trigonal Au6GeBi2 in P-3m1, (0001) surface, slab thickness = 17.4 Å / HSE / computed band gap E_g: 0.00 eV
orthorhombic ZrRuIn in Cmcm, (010) surface, slab thickness = 11.8 Å / PET-OMat-S (machine-learned potential) / E_surf: 0.62 J/m2
monoclinic Sb2AsSe2 in C2/m / r2SCAN+D3(BJ) / a: 11.13 angstrom / b: 4.030 angstrom / unit-cell edge length c: 12.96 angstrom
monoclinic Y6BiSe5 in C2/m / GGA-PBEsol / softest optical mode frequency at q = 0 (negative if unstable): 60.29 cm⁻¹
monoclinic CdSnGe2O6 in C2/c, (001) surface, slab thickness = 5.3 Å / HSE (remark: doubtful: it includes the strain energy of another functional's geometry) / E_surf: 0.33 J/m2
tetragonal InAl8 in I4/mmm, (100) surface, slab thickness = 4.4 Å / r²SCAN / WF: 4.31 eV
tetragonal MgTaRh2 in I4/mmm, (100) surface, slab thickness = 8.4 Å / r²SCAN / computed band gap E_g: 0.00 eV
rhombohedral Ti4BiSb3 in R3 / r²SCAN / calculated density: 7.908 g cm⁻³ / average nearest-neighbour interatomic distance: 2.809 angstrom / a: 7.646 angstrom / unit-cell edge length c: 9.527 angstrom / average distance from Bi to its 13 nearest neighbors: 3.133 angstrom / average distance from Sb to its 13 nearest neighbors: 3.122 angstrom
Pt4Pd4Bi in I4/mmm, (100) surface, 8.5 Å film / GGA-PBEsol / E_surf: 1.85 J/m2
Li10N3Br in P-6m2, neutral Li vacancy (12-fold site), 28-atom cell / BLYP / total spin moment per cell: 1.001 Bohr magnetons / max. atomic spin moment m_s: 0.301 Bohr magnetons
monoclinic Zr3Cu4Si4 in C2/m, Hf_Zr center (12-fold site), sublattice concentration 1/9 / GGA-PBEsol / energy of substitution: 0.27 eV
orthorhombic RhPd5 in Cmmm, (010) surface, slab thickness = 5.8 Å / GGA-PBEsol / WF: 5.18 eV
rhombohedral Nb2Ti3C5 in R-3m / SOGGA11 / DOS near E_F (about ±0.4 eV): 0.296 states/eV per atom
trigonal Ni2SeS3 in P-3m1, sheet, 2 ML / r2SCAN+D3(BJ) / energy of cleavage: 0.57 J/m2
orthorhombic SrO2 in Immm, (010) surface, slab thickness = 10.9 Å / r2SCAN+rVV10 / ionisation energy: 3.91 eV
trigonal LaCuCdAs2 in P3m1, V_La^0 center, 45-atom supercell / HSE / computed widest band gap in the vicinity of the Fermi level: 0.554 eV / computed HOMO-LUMO gap: 0.000 eV